Simulation summary

RuO4 adsorbed on Ru(0001) with a (2×2) overlayer of 0.25 ML O in hcp hollow sites (slab cell with a surface area of 1.01 nm²) was studied in r2SCAN+rVV10 (remark: a lower, reacted state exists), where its shortest adsorbate–surface O–Ru distance (O of the adsorbate, Ru of the surface) equals 2.08 angstrom, its largest relative Ru–O bond length change (elongation) in the adsorbed molecule equals 18 % and its sum of the Bader net atomic charges over the adsorbed molecule equals -1.75 e.